the calcium tantalum nitride Ca2TaN3 in Cmc2_1 was studied in r²SCAN, where its bulk modulus B equals 95 GPa.
Within HSE, MnMoO4 in Cm is found to have a magnetization M of 0.00 μB per atom.
calcium-ferrite-type CaGa2O4 in Pnma was studied in HSE, where its calculated energy gap equals 5.08 eV.
Ti2NbO6 in I41/amd was studied in r²SCAN, where its mean atomic volume equals 12.0 Å3/atom.
Within HSE, PbPtS in P213 is found to have a calculated minimum direct energy gap of 0.67 eV.
Within r2SCAN+rVV10, TlLaW2O8 in C2/c is found to have a magnetization M of 0.00 μB per atom.
the scandium iridium oxide Sc2IrO6 in P4_2/mnm was studied in r2SCAN, at 300 K with vibrations, where its mean atomic volume at T = 300 K (r²SCAN, lattice vibrations included) equals 11.77 Å3/atom.
Within Boltzmann equation in the hybrid HSE06, ordered Ge0.5Si0.5O2 in Cmmm (temperature: 300) is found to have a HSE06-BTE ⟨κ_l⟩ at 300 K of 54.56 W m-1 K-1, a HSE06 lattice thermal conductivity along the least conductive direction at 300 K of 42.8 W m-1 K-1, a ratio of largest to smallest principal lattice thermal conductivity at 300 K from the phonon Boltzmann equation at the HSE06 level of 1.64, a HSE06-BTE average phonon linewidth normalized by frequency at 300 K of 0.69 % and a coherence fraction κ_C/κ_L at 300 K (HSE06, BTE) of 0.62 %.